First-principles data

Task: estimate the r2SCAN+rVV10+SOC result for Al substituting for Ni in HfNiSi2 [Pmn21] (25% Al).
Answer: density of states within about 0.4 eV of the Fermi energy 0.398 states/eV per atom

Task: estimate the DFT-PBEsol result for Li substituting for Ga in FeGa [Pm-3m] (1 in 16).
Answer: density of states within about 0.4 eV of the Fermi energy 1.127 states/eV per atom, spin polarization around the Fermi energy -64.35 %, M_tot per cell 13.54 Bohr magnetons and maximum atom-resolved spin moment 1.005 Bohr magnetons

Q: What does optB88-vdW give for a S substitutional on N (S_{N}) (next to 4 Hf and 2 W) in Hf1 N2 W1 [No. 25] (1 out of 16)?
A: The density of states within about 0.4 eV of the Fermi energy is 0.123 states/eV per atom.

Task: estimate the DFT-r2SCAN result for a neutral vacant P site (Va_{P}) in Nb2CP MAX phase (32 atoms/cell).
Answer: density of states within about 0.4 eV of the Fermi energy 0.365 states/eV per atom

Task: estimate the GFN1-xTB (tight binding) result for PbSi4Ge5 [I-4m2].
Answer: density of states within about 0.4 eV of the Fermi energy 0.111 states/eV per atom

Q: What does DFT (LDA) give for a W substitutional on Nb (W_{Nb}) in C2 N1 Nb1 Zr2 [No. 164] (1 out of 4)?
A: The density of states within about 0.4 eV of the Fermi energy is 0.272 states/eV per atom.

Q: What does DFT-PBEsol give for Hg substituting for Al in GaAlNAs [R3m] (1 in 7)?
A: The density of states within about 0.4 eV of the Fermi energy is 0.142 states/eV per atom.

Task: estimate the DFT-r2SCAN result for Sc1 Te1 [No. 194].
Answer: density of states within about 0.4 eV of the Fermi energy 0.664 states/eV per atom

Task: estimate the r2SCAN+SOC result for a Hf substitutional on Zr (Hf_{Zr}) in rock-salt ZrN [No. 225] (1 out of 16).
Answer: density of states within about 0.4 eV of the Fermi energy 0.309 states/eV per atom

In experiments on Ni3Fe (Pm-3m), the ordered moment is 2.97 μB (Cu3Au type, for Fe, ordered, neutron diffraction).
Q: What does DFT-PBEsol give for L12 Ni3Fe?
A: The density of states within about 0.4 eV of the Fermi energy is 0.862 states/eV per atom, the spin polarization around the Fermi energy is -58.56 % and the maximum atom-resolved spin moment is 2.933 Bohr magnetons.

Task: estimate the PW91 result for a Ga substitutional on Si (Ga_{Si}) in Ge1 Si1 Sn1 [No. 164] (1 out of 8).
Answer: density of states within about 0.4 eV of the Fermi energy 0.131 states/eV per atom

Q: What does AM05 give for Ni3Sn [Pmmn]?
A: The density of states within about 0.4 eV of the Fermi energy is 0.784 states/eV per atom.

Q: What does rev-vdW-DF2 give for Ag3 Cu3 Sn2 [No. 25]?
A: The density of states within about 0.4 eV of the Fermi energy is 0.266 states/eV per atom.

Task: estimate the optB86b-vdW result for neutral Ge on the Co site (Ge_{Co}) (6-fold site) in Co7 Ge6 Ti4 [No. 229] (34 atoms/cell) (remark: doubtful).
Answer: density of states within about 0.4 eV of the Fermi energy 0.847 states/eV per atom

Task: estimate the DFT (LDA) result for Hf1 Re1 S2 Se2 [No. 187].
Answer: density of states within about 0.4 eV of the Fermi energy 0.429 states/eV per atom

Q: What does DFT-PBEsol give for a Fe substitutional on Co (Fe_{Co}) in Co1 Mo1 Ni1 Si3 [No. 160] (doped with 25% iron) (remark: doubtful: the average over energy may be far from the value at the Fermi level itself, and can even change the other way)?
A: The density of states within about 0.4 eV of the Fermi energy is 0.502 states/eV per atom.

Q: What does AM05 give for Ge1 Ni3 Pd3 Si2 [No. 143]?
A: The density of states within about 0.4 eV of the Fermi energy is 0.274 states/eV per atom.

Q: What does DFT-PBEsol give for C4 Nb1 Zr3 [No. 166]?
A: The density of states within about 0.4 eV of the Fermi energy is 0.253 states/eV per atom.

Q: What does DFT-PBE give for Co2 Fe1 Ni1 [No. 119]?
A: The density of states within about 0.4 eV of the Fermi energy is 0.957 states/eV per atom, the spin polarization around the Fermi energy is -44.25 % and the maximum atom-resolved spin moment is 2.576 Bohr magnetons.

Task: estimate the DFT-PBE result for neutral Nb on the Fe site (Nb_{Fe}) in Fe4 Nb1 Zr1 [No. 216] (24 atoms/cell).
Answer: density of states within about 0.4 eV of the Fermi energy 1.174 states/eV per atom, spin polarization around the Fermi energy -10.63 % and maximum atom-resolved spin moment 1.679 Bohr magnetons

Task: estimate the DFT-PBE result for P substituting for C in PbGeCSi [R3m] (25% P).
Answer: density of states within about 0.4 eV of the Fermi energy 0.187 states/eV per atom

Q: What does WC give for an Al substitutional on Si (Al_{Si}) (site 3 of 4) in C5 Ge1 Si6 [No. 25] (1 out of 24)?
A: The density of states within about 0.4 eV of the Fermi energy is 0.055 states/eV per atom.

Q: What does DFT (LDA) give for a Bi substitutional on Te (Bi_{Te}) (site 2 of 4) in beta-MoTe2 (doped with 6.25% bismuth)?
A: The density of states within about 0.4 eV of the Fermi energy is 0.390 states/eV per atom.

Q: What does DFT (LDA) give for a neutral vacant Pd site (Va_{Pd}) (site 1 of 2) in ordered Pd3Zn0.5Hg0.5 [No. 187] (24 atoms/cell) (remark: doubtful)?
A: The density of states within about 0.4 eV of the Fermi energy is 0.760 states/eV per atom.

Q: What does DFT-PBEsol give for a neutral vacant Si site (Va_{Si}) in Ag2 Si2 Sr1 [No. 139] (25 atoms/cell)?
A: The density of states within about 0.4 eV of the Fermi energy is 0.353 states/eV per atom.

Q: What does PW91 give for V substituting for Ta (site 1 of 3) in TaSiC2 [P3m1] (11.1% V)?
A: The density of states within about 0.4 eV of the Fermi energy is 0.303 states/eV per atom.

Task: estimate the DFT (LDA) result for WTi5C6 [C2/m].
Answer: density of states within about 0.4 eV of the Fermi energy 0.277 states/eV per atom

Q: What does LAK give for As1 In4 N3 [No. 8]?
A: The density of states within about 0.4 eV of the Fermi energy is 0.073 states/eV per atom.

Q: What does DFT (LDA) give for a neutral Sb-on-As antisite in Ga3PAsSb [P3m1] (24-atom cell)?
A: The density of states within about 0.4 eV of the Fermi energy is 0.051 states/eV per atom.

Task: estimate the DFT-PBEsol result for a neutral As-on-Al antisite (site 3 of 3) in GaAl3N2As2 [R3m] (32-atom cell) (remark: doubtful).
Answer: density of states within about 0.4 eV of the Fermi energy 0.193 states/eV per atom

Q: What does DFT-r2SCAN give for an As substitutional on Si (As_{Si}) (site 2 of 7) in Si7 Sn5 [No. 8] (doped with 4.76% arsenic) (remark: doubtful)?
A: The density of states within about 0.4 eV of the Fermi energy is 0.124 states/eV per atom.

Q: What does DFT-PBEsol give for a neutral native Ge interstitial (Ge_{i}) in C1 Ge5 Si5 Sn1 [No. 6] (24 atoms/cell)?
A: The density of states within about 0.4 eV of the Fermi energy is 0.131 states/eV per atom.